Computed values

At the r²SCAN+U level, Cs2 I6 Pu1 in #225 shows an energy above hull of 11 meV/atom and a density of 4.86 g/cm³.